Computed values

Formula  Space group  Method  Remark  top zone-centre optical mode [1/cm]
lead tin sulfide PbSnS2  R-3m  DFT (PBE)  without LO-TO splitting  222